Computed values

When electron-impact ion-pair formation from gas-phase MnI(CO) giving Mn(CO)⁺ and I⁻ is calculated with ωB97M-V//ωB97X-D3(BJ) (remark: not checked against measurements), the thermochemical threshold energy at 0 K is 6.80 eV.
We ran B2GP-PLYP-D3(BJ)//ωB97X-D3(BJ) on the gas-phase ion-pair formation e⁻ + GeH2(CF3) → GeH2⁺ (as loosely held pieces) + CF3⁻ + e⁻ (remark: not checked against measurements) and found that its thermochemical threshold energy at 0 K is 9.17 eV.
When the gas-phase dissociative electron attachment e⁻ + BEt2Cl → BEtCl + C2H5⁻ is calculated with B2GP-PLYP-D3(BJ)//ωB97X-D3(BJ) (remark: not checked against measurements), the thermochemical threshold energy at 0 K is 4.57 eV.
We ran CCSD(T)//ωB97X-D3(BJ) on e + CrO$_2$F$_2$ → O + CrOF$_2$+ + 2e (dissociative ionization, gas phase) (remark: not checked against measurements; some of this molecule's thresholds have a large triples correction; spin-contaminated) and found that its thermochemical threshold energy at 0 K is 15.68 eV.
When the gas-phase dissociative electron attachment e⁻ + Zr(OMe)4(OH2) → Zr(OMe)3(OH2)⁻ + OCH3 is calculated with r²SCAN-D4//ωB97X-D3(BJ) (remark: not checked against measurements), the thermochemical threshold energy at 0 K is 4.42 eV.
We ran PBE0-D3(BJ)//ωB97X-D3(BJ) on F⁻ production by DEA to gas-phase HfF$_3$(NH$_2$) with HfF$_2$(NH$_2$) as the neutral fragment (remark: not checked against measurements) and found that its thermochemical threshold energy at 0 K is 3.52 eV.
We ran CCSD(T)//ωB97X-D3(BJ) on As$_2$H$_4$(g) + e⁻ → AsH$_2$⁻(g) + AsH$_2$(g) (parent molecule: diarsane) (remark: not checked against measurements) and found that its thermochemical threshold energy at 0 K is 0.75 eV.
We ran PBE0-D3(BJ)//ωB97X-D3(BJ) on the gas-phase dissociative ionization e⁻ + GaCl(NEt2) → GaCl + NEt2⁺ (rearranged) + 2 e⁻ (remark: not checked against measurements) and found that its thermochemical threshold energy at 0 K is 5.97 eV.
We ran PBE0-D3(BJ)//ωB97X-D3(BJ) on the gas-phase dissociative ionization e⁻ + SiCl2(NMe3) → SiCl2 + NMe3⁺ + 2 e⁻ (remark: not checked against measurements) and found that its thermochemical threshold energy at 0 K is 8.77 eV.
We ran CCSD(T)//ωB97X-D3(BJ) on the gas-phase dissociative electron attachment e⁻ + La(vinyl)Cl2 → LaCl2⁻ + C2H3 (remark: not checked against measurements) and found that its thermochemical threshold energy at 0 K is 1.99 eV.
We ran B2GP-PLYP-D3(BJ)//ωB97X-D3(BJ) on the gas-phase ion-pair formation e⁻ + MoCl3(OtBu) → MoCl2(OtBu)⁺ + Cl⁻ + e⁻ (remark: not checked against measurements) and found that its thermochemical threshold energy at 0 K is 7.46 eV.
When the gas-phase ion-pair formation e⁻ + GeCl2Br2 → GeCl2Br⁺ + Br⁻ + e⁻ is calculated with B2GP-PLYP-D3(BJ)//ωB97X-D3(BJ) (remark: not checked against measurements), the thermochemical threshold energy at 0 K is 8.23 eV.
When the gas-phase dissociative ionization e⁻ + SnMeI → SnMe⁺ + I + 2 e⁻ is calculated with r²SCAN-D4//ωB97X-D3(BJ) (remark: not checked against measurements), the thermochemical threshold energy at 0 K is 9.71 eV.
We ran PBE0-D3(BJ)//ωB97X-D3(BJ) on F⁻ production by DEA to gas-phase AlF(OH)$_2$ with Al(OH)$_2$ as the neutral fragment (remark: not checked against measurements) and found that its thermochemical threshold energy at 0 K is 3.25 eV.
When electron-impact ion-pair formation from gas-phase IrO$_2$F$_2$ giving IrOF$_2$⁺ and O⁻ is calculated with PBE0-D3(BJ)//ωB97X-D3(BJ) (remark: not checked against measurements), the thermochemical threshold energy at 0 K is 12.26 eV.
When the gas-phase ion-pair formation e⁻ + AlMe3(PH3) → AlMe2(PH3)⁺ + CH3⁻ + e⁻ is calculated with B2GP-PLYP-D3(BJ)//ωB97X-D3(BJ) (remark: not checked against measurements), the thermochemical threshold energy at 0 K is 8.69 eV.
We ran B2GP-PLYP-D3(BJ)//ωB97X-D3(BJ) on the gas-phase ion-pair formation e⁻ + NiHBr → NiBr⁺ + H⁻ + e⁻ (remark: not checked against measurements; a ground state's spin is unsure) and found that its thermochemical threshold energy at 0 K is 10.83 eV.
We ran r²SCAN-D4//ωB97X-D3(BJ) on the gas-phase ion-pair formation e⁻ + guan → (CH3)2CHNC(N(CH3)2)NC(CH3)2⁺ + H⁻ + e⁻ (parent molecule: the neutral radical of the N,N'-diisopropyl-2-dimethylamidoguanidinato ligand) (remark: not checked against measurements) and found that its thermochemical threshold energy at 0 K is 7.45 eV.
When the gas-phase dissociative ionization e⁻ + Zr(MeCp)Me(OMe) → ZrMe(OMe) + MeCp⁺ + 2 e⁻ is calculated with r²SCAN-D4//ωB97X-D3(BJ) (remark: not checked against measurements; a ground state's spin is unsure), the thermochemical threshold energy at 0 K is 12.23 eV.
We ran ωB97M-V//ωB97X-D3(BJ) on the gas-phase ion-pair formation e⁻ + NbF3 → NbF2⁺ + F⁻ + e⁻ (remark: not checked against measurements; a ground state's spin is unsure) and found that its thermochemical threshold energy at 0 K is 10.31 eV.
We ran PBE0-D3(BJ)//ωB97X-D3(BJ) on the gas-phase dissociative ionization e⁻ + Ni(CO)2(PMe3) → Ni(CO)2 + PMe3⁺ + 2 e⁻ (remark: not checked against measurements) and found that its thermochemical threshold energy at 0 K is 9.18 eV.
When the gas-phase dissociative ionization e⁻ + MoCl3(OtBu) → MoCl3 + OtBu⁺ (rearranged) + 2 e⁻ is calculated with ωB97M-V//ωB97X-D3(BJ) (remark: not checked against measurements), the thermochemical threshold energy at 0 K is 9.24 eV.
We ran CCSD(T)//ωB97X-D3(BJ) on the gas-phase dissociative ionization e⁻ + SiH(OEt)2 → SiH(OEt) + OEt⁺ (rearranged) + 2 e⁻ (remark: not checked against measurements) and found that its thermochemical threshold energy at 0 K is 9.64 eV.
We ran CCSD(T)//ωB97X-D3(BJ) on dissociative electron capture by gaseous GaH$_2$I to give GaHI⁻ and atomic hydrogen (remark: not checked against measurements) and found that its thermochemical threshold energy at 0 K is 1.06 eV.